{"formula": "hydroxylated alpha-phase Al2O3 (0001) with 15.3 × 10¹⁴ bridging OH groups per cm²", "case": "C atom (in a molecule with no bond to the surface; bonded to 2 H, N and C) of intact adsorbed (3-aminopropyl)triethoxysilane, coverage 0.73 per nm²", "xc": "r2SCAN ΔSCF on r2SCAN+rVV10 geometries", "remark": "not checked against measurements", "core-level C 1s binding-energy shift (relative to C bonded to 2 H, N and C in gaseous APTES) [eV]": -0.26, "initial-state part of the C 1s shift (relative to C bonded to 2 H, N and C in gaseous APTES) [eV]": 0.49, "final-state (screening) part of the C 1s shift (relative to C bonded to 2 H, N and C in gaseous APTES) [eV]": -0.75}
{"formula": "ZB indium(III) phosphide", "case": "carbon–tin defect pair (C(P)–Sn(In)), charge 0, atom: C with 1 Sn at 2.18 Å and 3 In at 2.27 Å, part of the defect", "xc": "HSE06 ΔSCF on r2SCAN geometries", "remark": "such values missed their lab check; one k-point can split like atoms by about 0.3 eV", "C 1s binding energy minus that of carbon substituting for phosphorus in charge state -1 [eV]": 0.66}
{"formula": "Ir(111) with one fcc-bound O atom per four top-layer Ir atoms (2×2 periodicity)", "case": "C atom (bonded to 3 H and N; one of 2 alike) of intact adsorbed SiH3(NMe2), coverage 0.98 per nm²", "xc": "PBEsol ΔSCF on r2SCAN+rVV10 geometries", "remark": "not checked against measurements; at best metastable, as a reacted form is lower", "core-level C 1s binding-energy shift (relative to C bonded to 3 H and N in gaseous SiH3(NMe2), after adding the adsorbate-free surface's work function) [eV]": -0.76}
{"formula": "clean m-HfO2(-111)", "case": "C atom (in C3H10NSi; bonded to 3 H and Si; one of 3 alike) of reacted SiMe3(NHSiMe3) (split into C3H9Si (on O) and C3H10NSi (on Hf)), coverage 0.76 per nm²", "xc": "PBEsol ΔSCF on r2SCAN+rVV10 geometries", "remark": "not checked against measurements; other products may be lower", "core-level C 1s binding-energy shift (relative to C bonded to 3 H and Si in gaseous SiMe3(NHSiMe3)) [eV]": -0.44}
{"formula": "bare AlN(10-10)", "case": "C atom (in C2H6N; bonded to 3 H and N; C-N 1.45 Å) of reacted HfCp(NMe2)3 (split into C9H17HfN2 (on Al and N) and C2H6N (on Al)), coverage 0.59 per nm²", "xc": "r2SCAN ΔSCF on r2SCAN+rVV10 geometries", "remark": "not checked against measurements; other products may be lower", "carbon 1s binding energy relative to that of C bonded to 3 H and one N in cyclopentadienyl tris(dimethylamino)hafnium vapour [eV]": -0.81, "C 1s BE shift (initial-state only, vs. C bound to 3 H and N in CpHf(NMe2)3 gas) [eV]": 0.11, "C 1s XPS shift, final-state part (ref. C bonded to 3 H and 1 N in HfCp(NMe2)3 gas) [eV]": -0.92}
{"formula": "adsorbate-free Co(0001)", "case": "C atom (bonded to H, 2 C and Pt) of intact adsorbed Pt(MeCp)Me3, coverage 1.19 per nm²", "xc": "PBEsol ΔSCF on r2SCAN+rVV10 geometries", "remark": "not checked against measurements; at best metastable, as a reacted form is lower", "core-level C 1s binding-energy shift (relative to C bonded to H, 2 C and Pt in gaseous Pt(MeCp)Me3, 1.43, 1.43 and 2.33 Å from its heavy neighbours, after adding the adsorbate-free surface's work function) [eV]": -0.17}
{"formula": "(2×2)-O/Ru(0001) (0.25 ML, hcp hollow)", "case": "C atom (bonded to 3 H and Hf) of intact adsorbed Hf(MeCp)2Me(OMe), coverage 0.57 per nm²", "xc": "r2SCAN ΔSCF on r2SCAN+rVV10 geometries", "remark": "not checked against measurements; at best metastable, as a reacted form is lower", "core-level C 1s binding-energy shift (relative to C bonded to 3 H and Hf in gaseous Hf(MeCp)2Me(OMe), after adding the adsorbate-free surface's work function) [eV]": -0.40, "initial-state part of the C 1s shift (relative to C bonded to 3 H and Hf in gaseous Hf(MeCp)2Me(OMe), after adding the adsorbate-free surface's work function) [eV]": 2.00, "final-state (screening) part of the C 1s shift (relative to C bonded to 3 H and Hf in gaseous Hf(MeCp)2Me(OMe), after adding the adsorbate-free surface's work function) [eV]": -2.40}
{"formula": "adsorbate-free Mo(110)", "case": "C atom (bonded to 3 H and N; one of 6 alike) of intact adsorbed ZrCp(NMe2)3, coverage 0.89 per nm²", "xc": "PBEsol ΔSCF on r2SCAN+rVV10 geometries", "remark": "not checked against measurements", "C 1s binding energy plus the adsorbate-free surface's work function, minus the 1s binding energy of C bonded to 3 H and N in gas-phase ZrCp(NMe2)3 [eV]": -0.52}
{"formula": "bare Si(100), with buckled dimers (p(2×2))", "case": "C atom (in C4H10N; bonded to 2 H, N and C; one of 2 alike) of reacted Ta(NtBu)(NEt2)3 (split into C12H29N3Ta (on Si) and C4H10N (on Si)), coverage 0.42 per nm²", "xc": "PBEsol ΔSCF on r2SCAN+rVV10 geometries", "remark": "not checked against measurements; other products may be lower", "core-level C 1s binding-energy shift (relative to C bonded to 2 H, N and C in gaseous Ta(NtBu)(NEt2)3, a mean over 6 such atoms) [eV]": -0.42}
{"formula": "α-SiO2(0001) (quartz) with 9.7 geminal Si–OH groups per nm²", "case": "C atom (bonded to 2 H, and to O and Si of the surface) of intact adsorbed CH2, coverage 0.70 per nm²", "xc": "HSE06 ΔSCF on r2SCAN+rVV10 geometries", "remark": "not checked against measurements; at best metastable, as a reacted form is lower", "XPS chemical shift of C 1s vs. C bonded to 4 H in CH4(g) [eV]": 0.86}
{"formula": "pristine TiN (100) facet", "case": "C atom (bonded to H and 2 C, and to Ti of the surface; C-C 1.36 to 1.48 Å, C-surface Ti 2.74 Å; one of 2 alike) of intact adsorbed pyridine, coverage 0.86 per nm²", "xc": "PBEsol ΔSCF on r2SCAN+rVV10 geometries", "remark": "not checked against measurements", "core-level C 1s binding-energy shift (relative to C bonded to H and 2 C in gaseous pyridine, the lower in binding energy of 2 such, after adding the adsorbate-free surface's work function) [eV]": -3.44}
{"formula": "adsorbate-free Ta(110)", "case": "C atom (in C2H5; bonded to 2 H and C, and to 3 Ta of the surface) of reacted ZnEt2 (split into C2H5Zn (on Ta) and C2H5 (on Ta)), coverage 0.81 per nm²", "xc": "PBEsol ΔSCF on r2SCAN+rVV10 geometries", "remark": "not checked against measurements; other products may be lower", "core-level C 1s binding-energy shift (relative to C bonded to 2 H, C and Zn in gaseous ZnEt2, after adding the adsorbate-free surface's work function) [eV]": -0.07}
{"formula": "clean β-Ga2O3(010) surface", "case": "C atom (bonded to O and Mo; one of 5 alike) of intact adsorbed Mo(CO)6, coverage 0.73 per nm²", "xc": "r2SCAN ΔSCF on r2SCAN+rVV10 geometries", "remark": "not checked against measurements; the surface is metastable, as it has a lower form; less sure, as electrons probably drifted into a level that the hole pulls down", "C 1s XPS binding-energy shift w.r.t. C bonded to O and Mo in gas-phase hexacarbonylmolybdenum(0) [eV]": -0.01, "final-state (screening) part of the C 1s shift (relative to C bonded to O and Mo in gaseous hexacarbonylmolybdenum) [eV]": -1.11}
{"formula": "Ge(100)-2×1 surface saturated with H–Ge–Ge–OH dimers, all oriented the same way within a row", "case": "C atom (in C4H10AlO; bonded to 3 H and C; one of 2 alike) of the adsorbed product of the step O-H* + AlMe2(OiPr) → O-AlMe(OiPr)* + CH4, coverage 0.78 per nm²", "xc": "HSE06 ΔSCF on r2SCAN+rVV10 geometries", "remark": "not checked against measurements; the product may have lower forms", "C 1s BE shift from gas-phase Al(CH3)2(OiPr) (reference atom: C bonded to 3 H and C) [eV]": -1.13}
{"formula": "beta-silicon nitride", "sg": "P63/m, No. 176", "case": "carbon–titanium defect pair (C(Si)–Ti(Si)), charge -2, atom: C with 3 N at 1.41 to 1.53 Å and 1 Ti at 2.19 Å, part of the defect", "xc": "HSE06 ΔSCF on r2SCAN geometries", "remark": "such values missed their lab check; the ground state's spin is unsure", "C 1s binding energy minus that of carbon substituting for silicon in charge state 0 [eV]": -4.15}
{"formula": "bare NiSi(010), in the setting Pnma, whose b is the shortest axis", "case": "C atom (bonded to H and 2 C, and to Si of the surface) of intact adsorbed CoCp2, coverage 0.89 per nm²", "xc": "PBEsol ΔSCF on r2SCAN+rVV10 geometries", "remark": "not checked against measurements; the thin slab distorts; the surface is metastable, as it has a lower form; partly dissociated, with a bond stretched by over 18%; a bond of the surface opens", "shift in C 1s core ionisation energy (binding energy plus adsorbate-free surface work function) relative to carbon attached to 4 H in CH4 gas [eV]": -1.75}